Calculations on Ga₂SeSTe [Cc, monoclinic] with HSE06 hybrid DFT yield a theoretical lowest direct bandgap of 2.874 eV and a median of the energy distribution of optical transitions of 6.000 eV.

Calculations on ZrCaSeO₆ [P312, trigonal] (with the lattice vectors of CaZrTeO₆) with GGA-PBEsol yield a bulk modulus K of 77 GPa.

With optPBE-vdW, we obtain for Zr2TaMn3 [P4/mmm] (-0.8% uniaxial strain along [001]) a net magnetic moment μ of 0.00 Bohr magnetons per atom.

Calculations on GaSr₃ [P4/mmm, tetragonal] with PET-OMat-S (machine-learned potential) (remark: without LO-TO splitting) yield a maximum zone-center phonon frequency (no LO-TO splitting) of 102 cm⁻¹.